1. TiMoN2 [P3m1], -4.5% biaxial strain in the (10-10) plane: GGA-PBEsol mean atomic volume 9.1 A^3/atom